Calculated properties

Formula; Case; Method; Remark; Pseudocubic short-axis length [angstrom]; Second-longest pseudocubic lattice parameter [angstrom]; Longest edge of the pseudocubic cell [angstrom]
tetragonal (P42/nmc) ZrO2 with La on 6.25% of the cation sites and compensating vacancies on 1.56% of the O sites; stress-free, one quasi-random Zr30La2O63 cell; DFT-PBEsol; not checked against measurements; 5.107; 5.109; 5.198
P42/nmc-phase Hf₀.₅Zr₀.₅O₂ whose cation sites are 18.8% Sm and whose O sites are 4.69% vacant, the vacancies compensating the dopant; stress-free, one quasi-random Hf13Zr13Sm6O61 cell; r2SCAN+rVV10; "not checked against measurements; the tetragonal cell is distorted, and is tetragonal only on average; nearer to cubic than to tetragonal"; 5.156; 5.158; 5.163
Te-substituted Pbca Hf₀.₅Zr₀.₅O₂ (antipolar orthorhombic), Te/(all cations) = 12.5%; stress-free, one quasi-random Hf14Zr14Te4O64 cell; DFT (LDA); not checked against measurements; 5.006; 5.051; 5.226
Ge-substituted Pbca Hf₀.₅Zr₀.₅O₂ (antipolar orthorhombic), Ge/(all cations) = 6.25%; stress-free, one quasi-random Hf15Zr15Ge2O64 cell; DFT (LDA); not checked against measurements; 4.961; 5.003; 5.164
Dy-doped monoclinic Hf₀.₅Zr₀.₅O₂ (P21/c) with Dy on 6.25% of cation sites and charge-compensating vacancies on 1.56% of O sites; stress-free, one quasi-random Hf15Zr15Dy2O63 cell; DFT-PBEsol; not checked against measurements; 5.148; 5.200; 5.310
P42/nmc-phase ZrO₂ whose cation sites are 6.25% Sc and whose O sites are 1.56% vacant, the vacancies compensating the dopant; clamped to the polar phase's (001) plane at 0% biaxial strain, in its own lowest orientation, one quasi-random Zr30Sc2O63 cell; r2SCAN+rVV10; not checked against measurements; 5.060; 5.073; 5.260
tetragonal polymorph of ZrO₂ (P42/nmc) with germanium replacing 6.25% of the host cations; clamped to the polar phase's (001) plane at -1% biaxial strain, in its own lowest orientation, one quasi-random Zr30Ge2O64 cell; DFT-r2SCAN; not checked against measurements; 5.003; 5.104; 5.265
tetragonal polymorph of HfO₂ (P42/nmc) with tin replacing 3.12% of the host cations; stress-free, one quasi-random Hf31SnO64 cell; DFT-HSE06; not checked against measurements; 5.060; 5.060; 5.199
P42/nmc-phase ZrO₂ whose cation sites are 6.25% Y and whose O sites are 1.56% vacant, the vacancies compensating the dopant; clamped to the polar phase's (111) plane at +2% biaxial strain, in its own lowest orientation, one quasi-random Zr30Y2O63 cell; DFT-PBEsol; "not checked against measurements; the tetragonal cell is distorted, and is tetragonal only on average"; 5.114; 5.132; 5.222
tetragonal polymorph of HfO₂ (P42/nmc) with cerium replacing 37.5% of the host cations; stress-free, one quasi-random Hf20Ce12O64 cell; DFT-r2SCAN; the tetragonal cell is distorted, and is tetragonal only on average; 5.209; 5.233; 5.322
monoclinic HfO₂ (P21/c) alloyed with Ti at 6.25% of the metal sites; clamped to the polar phase's (001) plane at +3% biaxial strain, in its own lowest orientation, one quasi-random Hf30Ti2O64 cell; DFT (LDA); not checked against measurements; 5.014; 5.107; 5.325
P42/nmc-phase HfO₂ whose cation sites are 3.12% Be and whose O sites are 1.56% vacant, the vacancies compensating the dopant; clamped to the polar phase's (111) plane at +2% biaxial strain, in its own lowest orientation, one quasi-random Hf31BeO63 cell; r2SCAN+rVV10; "not checked against measurements; the tetragonal cell is distorted, and is tetragonal only on average"; 5.054; 5.107; 5.182
Mg-doped monoclinic Hf₀.₅Zr₀.₅O₂ (P21/c) with Mg on 3.12% of cation sites and charge-compensating vacancies on 1.56% of O sites; clamped to the polar phase's (111) plane at +3% biaxial strain, in its own lowest orientation, one quasi-random Zr16Hf15MgO63 cell; DFT-r2SCAN; not checked against measurements; 4.998; 5.161; 5.348
monoclinic (P21/c) ZrO2; clamped to the polar phase's (011) plane at -3% biaxial strain, in its own lowest orientation; r2SCAN+rVV10; not checked against measurements; 5.113; 5.175; 5.403
tetragonal polymorph of ZrO₂ (P42/nmc) with cerium replacing 6.25% of the host cations; clamped to the polar phase's (001) plane at 0% biaxial strain, in its own lowest orientation, one quasi-random Zr30Ce2O64 cell; DFT-r2SCAN; not checked against measurements; 5.098; 5.112; 5.305
Ca-substituted polar orthorhombic HfO₂ with Ca on 3.12% of cation sites and 1.56% of the O sites vacant to compensate it; clamped to the polar phase's (111) plane at +3% biaxial strain, in its own lowest orientation, one quasi-random Hf31CaO63 cell; DFT-r2SCAN; not checked against measurements; 5.098; 5.122; 5.328
tetragonal (P42/nmc) ZrO2 with Sr on 3.12% of the cation sites and compensating vacancies on 1.56% of the O sites; clamped to the polar phase's (001) plane at -3% biaxial strain, in its own lowest orientation, one quasi-random Zr31SrO63 cell; DFT-r2SCAN; not checked against measurements; 4.925; 5.138; 5.278
tetragonal (P42/nmc) ZrO2 with Ti on 6.25% of the cation sites; clamped to the polar phase's (111) plane at -3% biaxial strain, in its own lowest orientation, one quasi-random Zr30Ti2O64 cell; DFT (LDA); "not checked against measurements; the tetragonal cell is distorted, and is tetragonal only on average"; 5.013; 5.021; 5.150
ZrO₂ in the antipolar Pbca structure, dual-substituted on the cation sublattice with 6.25% La and 6.25% Ta; stress-free, one quasi-random Zr28La2Ta2O64 cell; DFT-PBEsol; not checked against measurements; 5.058; 5.103; 5.262
HfO₂ in the antipolar Pbca structure, dual-substituted on the cation sublattice with 6.25% Gd and 6.25% Nb; stress-free, one quasi-random Hf28Gd2Nb2O64 cell; DFT-r2SCAN; not checked against measurements; 5.025; 5.080; 5.240
P42/nmc-phase HfO₂ whose cation sites are 3.12% Ba and whose O sites are 1.56% vacant, the vacancies compensating the dopant; clamped to the polar phase's (111) plane at -3% biaxial strain, in its own lowest orientation, one quasi-random Hf31BaO63 cell; DFT-PBEsol; "not checked against measurements; the tetragonal cell is distorted, and is tetragonal only on average"; 5.058; 5.089; 5.127
P42/nmc-phase Hf₀.₅Zr₀.₅O₂ whose cation sites are 9.38% Pb and whose O sites are 4.69% vacant, the vacancies compensating the dopant; stress-free, one quasi-random Zr15Hf14Pb3O61 cell; DFT-HSE06; "not checked against measurements; the tetragonal cell is distorted, and is tetragonal only on average"; 5.110; 5.153; 5.218
polar orthorhombic (Pca21) Hf0.5Zr0.5O2 with Ce on 6.25% of the cation sites; clamped to the polar phase's (111) plane at +1% biaxial strain, in its own lowest orientation, one quasi-random Hf15Zr15Ce2O64 cell; r2SCAN+rVV10; not checked against measurements; 5.092; 5.110; 5.290
ZrO₂ in the antipolar Pbca structure, dual-substituted on the cation sublattice with 12.5% In and 12.5% Nb; stress-free, one quasi-random Zr24In4Nb4O64 cell; r2SCAN+rVV10; not checked against measurements; 5.016; 5.076; 5.244
Mg-substituted polar orthorhombic ZrO₂ with Mg on 3.12% of cation sites and 1.56% of the O sites vacant to compensate it; clamped to the polar phase's (111) plane at 0% biaxial strain, in its own lowest orientation, one quasi-random Zr31MgO63 cell; DFT-r2SCAN; not checked against measurements; 5.075; 5.105; 5.280
tetragonal (P42/nmc) ZrO2 with Gd on 6.25% of the cation sites and compensating vacancies on 1.56% of the O sites; clamped to the polar phase's (001) plane at 0% biaxial strain, in its own lowest orientation, one quasi-random Zr30Gd2O63 cell; DFT-r2SCAN; not checked against measurements; 5.099; 5.112; 5.292
antipolar orthorhombic Hf₀.₅Zr₀.₅O₂ (Pbca) with 12.5% of the cations replaced by Al and 6.25% of the anions by F; stress-free, one quasi-random Hf14Zr14Al4O60F4 cell; DFT (LDA); not checked against measurements; 4.952; 4.998; 5.157
P42/nmc-phase ZrO₂ whose cation sites are 12.5% Er and whose O sites are 3.12% vacant, the vacancies compensating the dopant; stress-free, one quasi-random Zr28Er4O62 cell; DFT-HSE06; not checked against measurements; 5.122; 5.123; 5.151
Hf₀.₅Zr₀.₅O₂ in the monoclinic P21/c phase with cation-site fractions of 12.5% La and 6.25% Ce and a compensating O-site vacancy fraction of 3.12%; stress-free, one quasi-random Hf13Zr13La4Ce2O62 cell; DFT-PBEsol; not checked against measurements; 5.215; 5.262; 5.347
Mg-substituted polar orthorhombic HfO₂ with Mg on 3.12% of cation sites and 1.56% of the O sites vacant to compensate it; clamped to the polar phase's (111) plane at 0% biaxial strain, in its own lowest orientation, one quasi-random Hf31MgO63 cell; DFT-r2SCAN; not checked against measurements; 5.033; 5.068; 5.241
tetragonal (P42/nmc) ZrO₂ supercell with 6.25 Sr atoms per 100 cation sites and 3.12 compensating vacancies per 100 O sites, with the dopants filling consecutive cation planes stacked along [001] of the polar phase; stress-free, Zr30Sr2O62 cell; DFT-HSE06; "not checked against measurements; the tetragonal cell is distorted, and is tetragonal only on average"; 5.125; 5.143; 5.176
ZrO₂:Zn,W (3.12 and 3.12 cat%, respectively) in the monoclinic P21/c phase; stress-free, one quasi-random Zr30ZnWO64 cell; DFT-HSE06; not checked against measurements; 5.142; 5.183; 5.322